Calculated properties

Fr2HCl [R-3m], Ba substituting for Fr, 1 in 14
functional: DFT-HSE06
theoretical widest band gap in the vicinity of the Fermi level: 3.156 eV
maximum site-projected spin moment: 0.014 μB

GaFrSSe [P-1]
functional: DFT-PBEsol
electron band mass: 0.24 m_0

CuAu₃ [Pmmn], silver at the gold position (site 2 of 2), substitution level 1/24
functional: DFT-PBEsol
energy of substitution: 0.0 eV

AlTlPo₂ [I4/mcm], (101) slab, 10.7 Å thick layer
functional: DFT-PBEsol
E_vac − E_CBM: 3.9 eV

NiPd₆Ti [P4/mmm], neutral palladium-site vacancy (site 2 of 2), 32 atoms per supercell
functional: BEEF-vdW
remark: doubtful: the cells may be in different spin or electronic states, so their differences needn't come from the stated change
total spin magnetic moment of the cell: 2.535 μB

Cu₃Ag₇ [P4/mmm], (110) slab, 4.0 Å thick layer
functional: MACE-MPA-0 (machine-learned potential)
γ_surf: 0.9 J/m2

Co₇V [P-6m2]
functional: r2SCAN+rVV10
remark: doubtful
density of states within about 0.4 eV of the Fermi energy: 0.815 states/eV per atom
spin polarisation near the Fermi level: -61.50 %
maximum site-projected spin moment: 1.891 μB

InPd₂Mn [Fm-3m], (110) slab, 6.7 Å thick layer
functional: PBEsol+DMFT
largest local d moment surviving at long times in the paramagnet: 4.094 μB
maximum short-time (τ = 0) d-shell moment: 4.169 μB

ordered Sn₀.₂Ge₀.₈ [C2/m], indium at the tin position, substitution level 1/6
functional: DFT-PBEsol
density of states within about 0.4 eV of the Fermi energy: 0.140 states/eV per atom

PdNi3In6 [P3m1], neutral In vacancy (site 4 of 6), 30-atom cell, from the pure elements
functional: DFT-PBEsol
remark: doubtful
defect formation energy: 1.5 eV

Bi₅SbS₄Te₅ [P3m1]
functional: r2SCAN+D3(BJ)-ATM
theoretical widest band gap in the vicinity of the Fermi level: 0.353 eV
theoretical energy gap between occupied and unoccupied states: 0.353 eV

ZrPbSc₂O₆ [Pmn2₁], fluorine at the oxygen position (site 1 of 4), substitution level 1/24
functional: SevenNet-0 (machine-learned potential)
energy of substitution: 0.0 eV